Simulation summary

Formula, Symmetry, Case, Functional, Result
Al8AsP3Sb4, "R3m, no. 160", +3% uniaxial strain along [11-20], SevenNet-0 (machine-learned potential), E_strain 4.214 meV per atom; applied uniaxial stress (σ > 0 for tension) 1.780 GPa
antiperovskite PdFe3N, -, -1.5% biaxial strain in the (001) plane, TPSS, electronic density of states near the Fermi level (within about 0.2 eV) 0.772 states/eV per atom; spin polarisation in the vicinity of the Fermi level -58.61 %; maximum spin magnetic moment on a single atom 2.623 μ_B
α-Ti, P63/mmc, +0.8% biaxial strain in the (0001) plane, DFT (PBEsol), strain perpendicular to the (0001) plane -0.634 %
In2AlP2Bi, "P3m1, no. 156", -, PET-OMAD-S (machine-learned potential), Hill shear modulus 15.26 GPa; Hill-averaged Young's modulus 41.90 GPa; elastic stiffness constant C11 75.46 GPa; elastic stiffness constant C12 44.91 GPa; elastic stiffness constant C13 38.77 GPa; elastic stiffness constant C33 100.3 GPa